With r2SCAN with HSE06 band edges, we obtain for substitutional N on the S site in Ag$_{10}$Si$_3$S$_{11}$ (P$\bar{1}$) (2i site at (0.48, 0.4, 0.43)) a charge-state transition level (1-/0) referenced to the VBM of 0.06 eV and a charge-state transition level (1-/0) under the CBM of 1.95 eV. Calculations on an O vacancy defect in ordered Ga$_{1.5}$Al$_{0.5}$O$_3$ (P$\bar{1}$) (2i site at (0.23, 0.33, 0.39)) with r2SCAN with HSE06 band edges (remark: further charges may be stable) yield a charge-state transition level (0/2+) referenced to the VBM of 2.79 eV and a charge-state transition level (0/2+) under the CBM of 1.84 eV. Calculations on a Se interstitial in spinel CdSc$_2$Se$_4$ with hybrid DFT (HSE06) yield a charge-state transition level (0/1+) referenced to the VBM of 0.15 eV and a charge-state transition level (0/1+) under the CBM of 1.21 eV. Calculations on substitutional N on the S site in ordered Mg$_{0.25}$Zn$_{0.75}$S (I$\bar{4}$2m) with r2SCAN with HSE06 band edges (remark: further charges may be stable) yield a charge-state transition level (1-/0) referenced to the VBM of 0.77 eV and a charge-state transition level (1-/0) under the CBM of 2.85 eV. Calculations on a Te vacancy defect in cubic ZnTe with hybrid DFT (HSE06) yield a charge-state transition level (0/2+) referenced to the VBM of 0.98 eV and a charge-state transition level (0/2+) under the CBM of 1.34 eV. Calculations on an O antisite on the Cl site in Ca$_2$VO$_4$Cl (Pbcm) with hybrid DFT (HSE06) yield a charge-state transition level (0/1+) referenced to the VBM of 1.61 eV, a charge-state transition level (0/1+) under the CBM of 3.32 eV, a charge-state transition level (1-/0) referenced to the VBM of 2.71 eV and a charge-state transition level (1-/0) under the CBM of 2.22 eV. Calculations on substitutional Si on the Nb site in B-Nb$_2$O$_5$ (C2/c) with r2SCAN with HSE06 band edges yield a charge-state transition level (1-/3+) referenced to the VBM of 1.53 eV and a charge-state transition level (1-/3+) under the CBM of 2.54 eV. With DFT (r2SCAN), we obtain for the complex formed by substitutional Ti on the Hf site and an O vacancy defect in ferroelectric orthorhombic HfO$_2$ a charge-state transition level (1+/2+) referenced to the VBM of 2.80 eV, a charge-state transition level (1-/1+) referenced to the VBM of 3.46 eV, a charge-state transition level (2-/1-) referenced to the VBM of 4.33 eV and a charge-state transition level (4-/2-) referenced to the VBM of 4.78 eV. With DFT (r2SCAN), we obtain for the complex formed by substitutional Ca on the Al site and a Cu interstitial defect in sapphire (Al$_2$O$_3$) (remark: Ca_Al–Cu_i(+3) may not be converged) a charge-state transition level (2+/3+) referenced to the VBM of -0.37 eV. Calculations on a Te vacancy defect in Pr$_2$O$_2$Te (I4/mmm) with DD-RSH-CAM (remark: further charges may be stable; 4f levels left out) yield a charge-state transition level (1+/2+) referenced to the VBM of 2.18 eV, a charge-state transition level (1+/2+) under the CBM of 0.49 eV, a charge-state transition level (0/1+) referenced to the VBM of 2.46 eV and a charge-state transition level (0/1+) under the CBM of 0.21 eV. With r2SCAN+rVV10 with HSE06 band edges, we obtain for substitutional O on the As site in magnesium mercury tin arsenide (MgHgSn$_2$As$_4$) (I$\bar{4}$) a charge-state transition level (0/1+) referenced to the VBM of 0.45 eV and a charge-state transition level (0/1+) under the CBM of 0.00 eV. Calculations on a S antisite on the Cd site in ordered Cd$_{0.2}$Zn$_{0.8}$S (P3m1) (site 1a: 0 0 0) with hybrid DFT (HSE06) (remark: further charges may be stable) yield a charge-state transition level (1+/2+) referenced to the VBM of 0.38 eV, a charge-state transition level (1+/2+) under the CBM of 2.19 eV, a charge-state transition level (0/1+) referenced to the VBM of 0.70 eV and a charge-state transition level (0/1+) under the CBM of 1.86 eV. Calculations on a Li vacancy defect in LiAl(NH$_2$)$_4$ (P2$_1$/c) with r2SCAN+rVV10 with HSE06 band edges (remark: further charges may be stable) yield a charge-state transition level (1-/0) referenced to the VBM of 2.20 eV and a charge-state transition level (1-/0) under the CBM of 2.81 eV. Calculations on O vacancy in rhombohedral LaAlO3 (R-3c) with DD-RSH-CAM (remark: further charges may be stable) yield a charge-state transition level (1+/2+) referenced to the VBM of 4.28 eV, a charge-state transition level (1+/2+) under the CBM of 2.18 eV, a charge-state transition level (0/1+) referenced to the VBM of 4.70 eV and a charge-state transition level (0/1+) under the CBM of 1.76 eV. With hybrid DFT (HSE06), we obtain for substitutional In on the Cd site in ordered Hg$_{0.5}$Cd$_{0.5}$Te (P3m1) a charge-state transition level (0/1+) referenced to the VBM of 0.61 eV and a charge-state transition level (0/1+) under the CBM of 0.00 eV. With DFT (r2SCAN), we obtain for the complex formed by substitutional C on the B site and a N vacancy defect in BN (F$\bar{4}$3m) (remark: C_B–v_N can rearrange into a lower defect) a charge-state transition level (1+/2+) referenced to the VBM of 1.96 eV and a charge-state transition level (0/1+) referenced to the VBM of 3.25 eV.